First-principles data

Task: estimate the r²SCAN molecular dynamics result for one impact of a neutral 25 eV Ar atom on α-quartz SiO2(0001) with 9.7 geminal silanols per nm² after 9.7 OH per nm² were exchanged for F (impinging normally, impact parameters 1.19 Å (F, 1.3 Å above the top) and 1.39 Å (Si, at the top), slab 0 K) (remark: one trajectory, not a mean).
Answer: greatest recoil energy of any of the slab's F atoms 6.47 eV

Q: What does r²SCAN molecular dynamics give for one impact of a neutral 25 eV Ne atom on HfO2(-111) (monoclinic, fluorinated, 18.3 F/nm²) (perpendicular incidence, path 1.14 Å from F lying 1.0 Å above the top and 1.30 Å from Hf lying 0.5 Å below the top, slab temperature 0 K) (remark: one trajectory, not a mean)?
A: The greatest recoil energy of any of the slab's F atoms is 5.14 eV.